First-principles data

monoclinic gallium(III) oxide, N interstitial (N_{i}), neutral, 1 unpaired electron, 1e20 defects/cm³, axes b < c < a / HSE06 (partly with r2SCAN force constants) + T-matrix and Boltzmann transport (remark: the same calculation in r2SCAN missed its lab check; leaves out scattering by the defect's spin or reorientation) / lattice thermal conductivity κ_lat in the [100] direction at 300 K: 11.3 W/m-K / b-axis lattice thermal conductivity κ_lat at 300 K: 17.3 W/m-K / lattice contribution to the thermal conductivity normal to both the a and b axes at 300 K: 15.1 W/m-K
3C-silicon carbide, substitutional Y on the Si site (YSi), defect conc. 1E20/cm3, q = +1, 2 unpaired e⁻, excl. free-carrier scattering / HSE06 (partly with r2SCAN force constants) + T-matrix and Boltzmann transport (remark: the same calculation in r2SCAN missed its lab check on dopants that give free carriers; the defect's scattering is probably a little low; leaves out scattering by the defect's spin or reorientation; may not be converged in the phonon mesh; from a small supercell, whose images affect the defect strongly) / κ_lat at 300 K with boundary scattering (L = 20 nm): 29.3 W/m-K / κ_lat at 300 K with boundary scattering (L = 100 nm): 60.9 W/m-K / κ_lat at 300 K with boundary scattering (L = 1000 nm): 91.2 W/m-K
sapphire (aluminum oxide), Ni interstitial (Ni_{i}), defect charge q = 0, orientation-averaged / r2SCAN + T-matrix and Boltzmann transport (remark: this method missed its lab check) / lattice heat conductivity for 1 × 10¹⁷ defects per cubic centimetre at 300 K: 39.5 W/m-K / κ_lat(300 K) at a defect concentration of 1×10¹⁸ cm⁻³: 39.2 W/m-K / phonon thermal conductivity at 300 K and a defect density of 1 × 10¹⁹ cm⁻³: 36.6 W/m-K / κ_L at 300 K with 1 × 10²⁰ defects/cm³: 25.3 W/m-K / κ_ph (T = 300 K, n_def = 1 × 10²¹ cm⁻³): 9.87 W/m-K
bixbyite In2O3 [Ia-3], Mn on In's site, C2-symmetric In site, charge +1, 3 unpaired electrons, no free-carrier scattering, 1e20 defects/cm³ / PBEsol (partly with r2SCAN force constants) + T-matrix and Boltzmann transport (remark: the same calculation in r2SCAN missed its lab check on dopants that give free carriers; the defect's scattering is probably a little low; leaves out scattering by the defect's spin or reorientation) / κ_lat at 300 K with boundary scattering (L = 20 nm): 3.36 W/m-K / κ_lat at 300 K with boundary scattering (L = 100 nm): 5.58 W/m-K / κ_lat at 300 K with boundary scattering (L = 1000 nm): 9.40 W/m-K
ZnInGaO4 [R3m], Ag on In's site, ordered model, neutral, 2 unpaired electrons, 1e20 defects/cm³ / PBEsol (partly with r2SCAN force constants) + T-matrix and Boltzmann transport (remark: the same calculation in r2SCAN missed its lab check; leaves out scattering by the defect's spin or reorientation; the change in the bonds probably reaches beyond the atoms calculated; the real, disordered material conducts heat much less well) / lattice thermal conductivity perpendicular to the c axis at 300 K: 24.4 W/m-K / lattice thermal conductivity along the c axis at 300 K: 16.1 W/m-K
monoclinic HfO2 [P21/c], P on O's site, threefold O site, charge +1, P relaxed off the site, like an interstitial beside a vacancy, no free-carrier scattering, 1e20 defects/cm³, averaged over directions / HSE06 (partly with r2SCAN force constants) + T-matrix and Boltzmann transport (remark: the same calculation in r2SCAN missed its lab check on dopants that give free carriers; the host's anharmonic force constants fit less well than usual) / LTC at 300 K with the defect modelled solely by its mass difference ΔM: 12.9 W/m-K
wurtzite zinc(II) oxide [P63mc], Na interstitial (Na_{i}), charge state +1, free-carrier scattering neglected, defect concentration 1 × 10²⁰ cm⁻³ / HSE06 (partly with r2SCAN force constants) + T-matrix and Boltzmann transport (remark: the same calculation in r2SCAN missed its lab check on dopants that give free carriers; the defect's scattering is probably a little low) / lattice thermal conductivity perpendicular to the c axis at 300 K: 38.8 W/m-K / lattice thermal conductivity along the c axis at 300 K: 40.0 W/m-K
beta-silicon nitride, substitutional P on the N site (PN), 6h N site, -2 charge state, off-site relaxed P, carrier–phonon scattering neglected, defect density 1×10²⁰ /cm³, isotropic average / PBEsol (partly with r2SCAN force constants) + T-matrix and Boltzmann transport (remark: the same calculation in r2SCAN missed its lab check on dopants that give free carriers; the defect's scattering is probably a little low; this method makes the pure crystal's conductivity far too high) / phonon thermal conductivity at 300 K with defect-induced force-constant changes but no mass difference: 73.8 W/m-K